Simulation summary

Calculations on an O atom (bonded to 1 In, 1 Ga and 2 Zn; 2.99 Å from the defect) at interstitial H (charge -1; as H on metal; nearest metals Ga at 1.7 Å, Zn at 1.9 Å, Ga at 2.4 Å, Ga at 2.6 Å and Ga at 3.2 Å) in InGaZnO₄ quenched into the amorphous state at 3 K ps⁻¹ with HSE06 on r2SCAN geometries (remark: such values missed their lab check; a learned potential made the glass; usually not the lowest form at this charge) yield a C_Q(¹⁷O) of -1.98 MHz.

With r2SCAN, we obtain for an O atom (bonded to 1 In and 3 Zn; 2.74 Å from the defect) at interstitial H (charge +1; as a hydroxyl; nearest metals Zn at 2.5 Å, Zn at 2.5 Å, Zn at 2.6 Å, Zn at 2.6 Å and Zn at 2.6 Å) in amorphous indium zinc oxide with an atomic In:Zn ratio of 1:3 (remark: such values missed their lab check; a learned potential made the glass; includes a lasting rearrangement of the glass) a C_Q(¹⁷O) of -2.97 MHz and an EFG asymmetry parameter η of 0.35.

Calculations on an O atom (bonded to 2 In and 1 Zn; 3.13 Å from the defect) at an O vacancy holding one H (charge +1; as H on metal; the missing O was bonded to 2 Ga and 1 Zn; nearest metals Ga at 1.8 Å, Zn at 1.9 Å, Ga at 2.6 Å, Ga at 2.7 Å and Ga at 3.7 Å) in amorphous oxide with a metal composition of In:Ga:Zn = 2:1:1 with HSE06 on r2SCAN geometries (remark: such values missed their lab check; a learned potential made the glass) yield a C_Q(¹⁷O) of 4.57 MHz.

Calculations on an O atom (bonded to 3 In and 1 Zn at 2.03 to 2.23 Å) in amorphous indium zinc oxide with an atomic In:Zn ratio of 1:1 (defect-free, melt-quenched sample 1) with r2SCAN with semicore states (remark: such values missed their lab check; a learned potential made the glass) yield a C_Q(¹⁷O) of 3.17 MHz.

Calculations on an O atom (bonded to 2 In and 1 Ga at 1.85 to 2.16 Å) in amorphous oxide with a metal composition of In:Ga:Zn = 2:2:1 (defect-free, melt-quenched sample 7) with LAK on r2SCAN geometries (remark: such values missed their lab check; a learned potential made the glass) yield a C_Q(¹⁷O) of 3.81 MHz.

Calculations on an O atom (bonded to 2 Ga and 1 Zn at 1.82 to 1.95 Å) in amorphous Ga-Zn oxide (Ga:Zn = 2:1) (defect-free, quenched sample 1) with HSE06 on r2SCAN geometries (remark: such values missed their lab check; a learned potential made the glass) yield a C_Q(¹⁷O) of 4.38 MHz.

With HSE06 on r2SCAN geometries, we obtain for an O atom (bonded to 3 Ga; 2.83 Å from the defect) at an O vacancy (charge +2; the missing O was bonded to 1 In, 1 Ga and 2 Zn; nearest metals Zn at 1.7 Å, Zn at 2.1 Å, Ga at 2.3 Å, In at 2.7 Å and Zn at 3.1 Å) in amorphous oxide with a metal composition of In:Ga:Zn = 1:1:4 (remark: such values missed their lab check; a learned potential made the glass) a C_Q(¹⁷O) of 5.92 MHz.

Calculations on an O atom (bonded to 2 Ga and 2 Zn at 1.89 to 2.24 Å) in amorphous oxide with a metal composition of In:Ga:Zn = 1:3:6 (defect-free, melt-quenched sample 1) with r2SCAN (remark: such values missed their lab check; a learned potential made the glass) yield a C_Q(¹⁷O) of -2.04 MHz and an EFG asymmetry parameter η of 0.56.

With HSE06 on r2SCAN geometries, we obtain for an O atom (bonded to 1 In, 1 Ga and 2 Zn; 2.92 Å from the defect) at an O vacancy (charge +2; the missing O was bonded to 1 Ga and 2 Zn; nearest metals Zn at 2.4 Å, Zn at 2.5 Å, Ga at 3.0 Å, Zn at 3.6 Å and Zn at 3.6 Å) in amorphous oxide with a metal composition of In:Ga:Zn = 1:1:2 (remark: such values missed their lab check; a learned potential made the glass) a C_Q(¹⁷O) of -2.90 MHz.

Calculations on an O atom (neighbours In at 2.06 Å (which has 4 O), In at 2.21 Å (4 O), In at 2.24 Å (5 O); 2.84 Å from the defect) at an O vacancy (charge 0; the missing O was bonded to 3 In; nearest metals In at 1.7 Å, In at 2.0 Å, In at 2.6 Å, In at 3.8 Å and In at 3.8 Å) in amorphous form of In₂O₃ with LAK on r2SCAN geometries (remark: such values missed their lab check; a learned potential made the glass; it may ionize in a larger cell) yield a C_Q(¹⁷O) of 4.83 MHz and an EFG asymmetry parameter η of 0.28.

Calculations on an O atom (bonded to 4 Zn; 3.51 Å from the defect) at an O vacancy (charge 0; the missing O was bonded to 4 Zn; nearest metals Zn at 1.5 Å, Zn at 1.5 Å, Zn at 1.8 Å, Ga at 2.9 Å and Zn at 3.0 Å) in amorphous Ga-Zn oxide (Ga:Zn = 1:2) with r2SCAN (remark: such values missed their lab check; a learned potential made the glass) yield a C_Q(¹⁷O) of -1.87 MHz and an EFG asymmetry parameter η of 0.47.

Calculations on an O atom (bonded to 1 Ga and 2 Zn at 1.79 to 1.97 Å) in amorphous oxide with a metal composition of In:Ga:Zn = 1:3:2 (defect-free, melt-quenched sample 7) with r2SCAN with semicore states (remark: such values missed their lab check; a learned potential made the glass) yield a C_Q(¹⁷O) of 5.27 MHz.

With r2SCAN, we obtain for an O atom (bonded to 3 Ga; 2.88 Å from the defect) at interstitial H (charge -1; as a hydroxyl; nearest metals Ga at 2.6 Å, Ga at 2.6 Å, Ga at 2.8 Å, Ga at 2.9 Å and Ga at 3.1 Å) in amorphous form of Ga₂O₃ (remark: such values missed their lab check; a learned potential made the glass; metals trap two of the electrons, and in HSE06 such forms are almost never as stable as charge +1; includes a lasting rearrangement of the glass; the sign means little, as η is near 1) a C_Q(¹⁷O) of 5.39 MHz and an EFG asymmetry parameter η of 0.91.

Calculations on an O atom (bonded to 1 In and 3 Zn; 3.83 Å from the defect) at interstitial H (charge +1; as a hydroxyl; nearest metals Zn at 2.4 Å, Zn at 2.5 Å, Zn at 2.5 Å, Zn at 2.6 Å and Zn at 2.7 Å) in amorphous indium zinc oxide with an atomic In:Zn ratio of 1:5 with r2SCAN (remark: such values missed their lab check; a learned potential made the glass; includes a lasting rearrangement of the glass) yield a C_Q(¹⁷O) of 1.47 MHz and an EFG asymmetry parameter η of 0.80.

Calculations on an O atom (of a hydroxyl; neighbours In at 2.25 Å (which has 6 O), In at 2.37 Å (6 O); H at 0.968 Å; 0.97 Å from the defect) at interstitial H (charge -1; as a hydroxyl; nearest metals In at 2.7 Å, In at 2.7 Å, In at 3.0 Å, In at 3.3 Å and In at 3.5 Å) in amorphous In-Ga-Zn oxide (In:Ga:Zn = 3:1:1) with r2SCAN (remark: such values missed their lab check; a learned potential made the glass; it may ionize in a larger cell; metals trap two of the electrons, and in HSE06 such forms are almost never as stable as charge +1; the sign means little, as η is near 1) yield a C_Q(¹⁷O) of 7.26 MHz and an EFG asymmetry parameter η of 0.79.

Calculations on an O atom (bonded to 4 In at 2.13 to 2.39 Å) in amorphous oxide with a metal composition of In:Ga:Zn = 4:2:3 (defect-free, melt-quenched sample 3) with HSE06 on r2SCAN geometries (remark: such values missed their lab check; a learned potential made the glass) yield a C_Q(¹⁷O) of 3.36 MHz.

Calculations on an O atom (bonded to 4 In at 2.10 to 2.16 Å) in amorphous indium gallium oxide with an atomic In:Ga ratio of 1:1 (defect-free, melt-quenched sample 1) with r2SCAN (remark: such values missed their lab check; a learned potential made the glass; the sign means little, as η is near 1) yield a C_Q(¹⁷O) of 1.39 MHz and an EFG asymmetry parameter η of 0.96.

Calculations on an O atom (bonded to 2 Ga and 1 Zn; to 3 Ga without the defect; 2.59 Å from the defect) at an O vacancy holding one H (charge -1; as H on metal; the missing O was bonded to 3 Ga; nearest metals In at 1.6 Å, Zn at 1.7 Å, In at 2.6 Å, Ga at 2.7 Å and Zn at 3.9 Å) in amorphous oxide with a metal composition of In:Ga:Zn = 1:2:1 with r2SCAN (remark: such values missed their lab check; a learned potential made the glass; metals trap two of the electrons, and in HSE06 such forms are almost never as stable as charge +1) yield a C_Q(¹⁷O) of 4.71 MHz and an EFG asymmetry parameter η of 0.36.

With HSE06 on r2SCAN geometries, we obtain for an O atom (bonded to 4 In and 1 Zn at 2.02 to 2.46 Å) in amorphous oxide with a metal composition of In:Ga:Zn = 4:1:1 (defect-free, melt-quenched sample 3) (remark: such values missed their lab check; a learned potential made the glass; the sign means little, as η is near 1) a C_Q(¹⁷O) of 1.00 MHz.